DFT results

| Crystal | Symmetry | System | Theory | Remark | Result | experiment |
|---|---|---|---|---|---|---|
| monoclinic SiC6As2H18Cl4(1 1 0) slab | P2_1/c, No. 14 | - | r²SCAN+rVV10 | - | surface energy 0.15 J/m2 | - |
| Er6MnBi2 | P-62m | (10-10) surface | DFT-r2SCAN | - | work function 3.35 eV | - |
| Nd2Zr2O7 | Fd-3m | (111) surface | DFT-r2SCAN | may be polar | surface energy 1.58 J/m2 | - |
| Hf3TiC4 | Pm-3m | - | DFT-r2SCAN | - | bulk modulus 245 GPa | - |
| cryolite-type Na3CrF6 | - | - | r²SCAN+U | - | elongation of the equilibrium shape 1; flatness of the equilibrium shape 1.023; share of the equilibrium shape on its main form of face 23 %; mean surface energy of the equilibrium shape 0.57 J/m²; formation energy of a 5 nm particle -3.029 eV per atom; sphericity of the equilibrium shape 0.94 | - |
| monoclinic TbAlGe2O7 | P2_1/c, No. 14 | - | r²SCAN+rVV10 | 4f moments left out | net magnetic moment 0.00 μB/atom | - |
| triclinic Na2Cu5Si4O14 | P-1, No. 2 | - | r²SCAN+U | - | shear modulus 42 GPa; Young's modulus 104 GPa | - |
| famatinite-type In0.75Ga0.25As(1 0 2) slab | - | - | DFT-r2SCAN | on (102), next to As and In | barrier to splitting gaseous H2 in r2SCAN 0.934 eV; energy of H2's fragments side by side in r2SCAN 0.12 eV; transition-state energy for splitting H2 in r2SCAN 0.93 eV | - |
| Cu6Sn5 | C2/c | (132) surface | DFT-r2SCAN | - | surface energy 0.84 J/m2 | - |
| rhombohedral BiAs | R3m, No. 160 | - | DFT-r2SCAN | - | net magnetic moment 0.00 μB/atom | - |
| wurtzite BeO | - | N at the O position (N_O) | the study of a defect in HSE06 (with r²SCAN's lattice and size correction) | - | defect's donor level by HSE06, below the conduction-band bottom 8.30 eV; defect's acceptor level by HSE06, above the valence-band top 2.71 eV; defect's deepest level by HSE06, from the nearer band edge 2.71 eV | - |
| orthorhombic Ti2BN | Cmcm, No. 63 | - | DFT-r2SCAN | - | shear modulus 164 GPa; Young's modulus 400 GPa | - |
| tetragonal Cu2InBTe4 | I-4, No. 82 | - | DFT-HSE06 | - | theoretical least direct gap 1.67 eV; theoretical band gap with spin-orbit coupling 1.32 eV | - |
| Ca2In | Pnma | - | DFT-PBEsol | - | density 3.50 g/cm³; energy above competing phases 3 meV/atom; states at Fermi level 0.77 per eV per atom | - |
| low-temperature tetragonal La2NiO4 | - | - | DFT-HSE06 | - | net magnetic moment 0.00 μB/atom | - |
| orthorhombic Mg2ZnSeS2 | Cmc2_1, No. 36 | - | DD-r²SCANH with spin-orbit coupling | - | excess of the least direct gap over the band gap by DD-r2SCANH 0.00 eV | - |
| orthorhombic CdAlSbTe | Pmn2_1, No. 31 | - | HSE06+D3 | - | theoretical band gap 2.06 eV | - |
| hexagonal Sr3Ca2Bi3 | P6_3/mcm, No. 193 | - | r²SCAN+rVV10 | the magnetic order is undecided | largest atomic moment 0.06 μB; magnetisation 0.04 T; size of the spin polarisation at Fermi level 27 % | - |
| rhombohedral Pd4ZnAl3 | R-3m, No. 166 | - | DFT-r2SCAN | - | theoretical band gap 0.00 eV | - |
| monoclinic Ag3SnTe3(1 0 1) slab | P2_1/c, No. 14 | - | r²SCAN+rVV10 | perhaps lowered by a distortion | surface energy 0.28 J/m2 | - |
| trigonal Cd3PCl3 | P-3m1, No. 164 | - | DFT-HSE06 | - | theoretical band gap 2.93 eV | Cd3PCl3 (phase not stated): optical gap 2.7 eV (UV-visible absorption) |
| trigonal Zr6O | P-31m, No. 162 | - | DFT-PBEsol | - | net magnetic moment 0.00 μB/atom | - |
| cubic TaGe(1 1 0) slab | P2_13, No. 198 | - | DFT-PBEsol | - | surface energy 2.03 J/m2 | - |
| tetragonal MoCr2MnAl2 | P4mm, No. 99 | - | DFT-r2SCAN | - | largest atomic moment 2.73 μB; magnetisation 0.16 T; size of the spin polarisation at Fermi level 61 % | - |
| cubic Cu3MnTe4 | P-43m, No. 215 | - | r²SCAN+rVV10 | - | net magnetic moment 0.00 μB/atom | - |
| orthorhombic BaGa2Te2Se2 | Cccm, No. 66 | - | r²SCAN+rVV10 | - | volume 32.2 Å³/atom | - |
| tetragonal ErBi2O4Cl | P4/mmm, No. 123 | - | the study of doping limits (r²SCAN, against HSE06's band edges) | - | n-type doping limit below the conduction-band bottom -0.74 eV; p-type doping limit above the valence-band top 0.85 eV | - |
| In2BiAs | I-42d | face: (0 0 1) | r²SCAN+rVV10, with faces that a learned potential relaxed and DFT didn't | - | formation energy of a 5 nm particle, from slabs that a learned potential relaxed and DFT didn't -0.033 eV per atom | - |
| rhombohedral La4Mg3In | R-3m, No. 166 | - | DFT-r2SCAN | - | volume 31.2 Å³/atom | - |
| Cu2Ta4O11 | C2/c | - | DFT-r2SCAN | - | density 8.18 g/cm³; energy above competing phases 34 meV/atom; cohesive energy 6.77 eV/atom | - |
| monoclinic K2ZrTe3(0 1 0) slab | P2_1/c, No. 14 | - | r²SCAN+rVV10 | - | ionization energy 2.83 eV | - |
| Ag3TaTe4 | P-43m | (100) surface | DFT-r2SCAN | - | ionization energy 4.47 eV | - |